cubic LiCa [Pm3̄m, cubic] by v2-sregTM -> average DOS within approximately ±0.2 eV of the Fermi level 0.919 states/eV per atom, ⟨v_F⟩ 5.562 10⁵ m/s
hexagonal Hf₃V₃GeSi₂ [P6̄2m, hexagonal] by r²SCAN -> average DOS within approximately ±0.2 eV of the Fermi level 0.615 states/eV per atom
tetragonal Bi₂CuLu [P4/nmm, tetragonal], with the lattice vectors of LuCuSb₂ by r²SCAN+SOC -> average DOS within approximately ±0.2 eV of the Fermi level 0.232 states/eV per atom
monoclinic Cu₂Ag₂Co₃ [Cm, monoclinic] by r²SCAN -> average DOS within approximately ±0.2 eV of the Fermi level 0.590 states/eV per atom, spin polarisation near the Fermi level -55.00 %, largest on-site spin moment 2.029 μB
Co2NiPd [P4/nmm] by LDA -> average DOS within approximately ±0.2 eV of the Fermi level 1.052 states/eV per atom, spin polarisation near the Fermi level -68.47 %, largest on-site spin moment 1.764 μB, magnetocrystalline anisotropy energy density (positive for an easy axis) -0.343 MJ/m³, element-resolved orbital moment for the most magnetic element 0.079 μB
tetragonal IrCu₅ [P4/mmm, tetragonal] by PBEsol -> average DOS within approximately ±0.2 eV of the Fermi level 0.640 states/eV per atom
AgIrCu2Al2 [Fmm2] by optB88-vdW -> average DOS within approximately ±0.2 eV of the Fermi level 0.310 states/eV per atom
Y2CoIr2Rh [C2/m] by PBEsol -> average DOS within approximately ±0.2 eV of the Fermi level 0.843 states/eV per atom
orthorhombic Ga₂ZrHf₅O₂ [Amm2, orthorhombic] by TM -> average DOS within approximately ±0.2 eV of the Fermi level 0.500 states/eV per atom
hexagonal Fe₆CGe₂ [P6̄2m, hexagonal] by r²SCAN -> average DOS within approximately ±0.2 eV of the Fermi level 0.416 states/eV per atom, spin polarisation near the Fermi level -44.16 %, VRH shear modulus G 76.33 GPa, Young's modulus E in the Hill approximation 201.9 GPa, c11 268.8 GPa, c12 163.9 GPa
La4GeTeSe2 [I4/mmm] by PBEsol -> average DOS within approximately ±0.2 eV of the Fermi level 0.435 states/eV per atom
tetragonal IrMn₃ [I4/mmm, tetragonal] by r²SCAN (remark: doubtful) -> average DOS within approximately ±0.2 eV of the Fermi level 0.642 states/eV per atom, spin polarisation near the Fermi level 27.96 %, largest on-site spin moment 2.993 μB; vs experimental value: IrMn3 (L12 (AuCu3 type), Pm-3m): ordered moment 2.6 μB (for Mn)
monoclinic Cu₃Au₂Ca₂ [C2/m, monoclinic], -2.4% uniaxial strain parallel to [001] by PBEsol -> average DOS within approximately ±0.2 eV of the Fermi level 0.325 states/eV per atom, strain energy 2.468 meV per atom, tension-positive uniaxial stress -1.735 GPa
Mg2Fe2Ge2N [C2/m] by r²SCAN -> average DOS within approximately ±0.2 eV of the Fermi level 0.478 states/eV per atom
orthorhombic Co₂MnB₄ [Immm, orthorhombic] by LDA -> average DOS within approximately ±0.2 eV of the Fermi level 0.421 states/eV per atom, spin polarisation near the Fermi level 38.24 %, largest on-site spin moment 1.305 μB, magnetocrystalline anisotropy per atom (positive favours an easy axis over an easy plane) 0.005 meV per atom, magnetocrystalline anisotropy energy density (positive for an easy axis) 0.100 MJ/m³, element-resolved orbital moment for the most magnetic element -0.020 μB
cubic NbO [Pm3̄m, cubic], under +6.75% shear between [001] and [110] by HSE06 -> average DOS within approximately ±0.2 eV of the Fermi level 0.244 states/eV per atom, strain energy 23.47 meV per atom, shear stress τ 9.081 GPa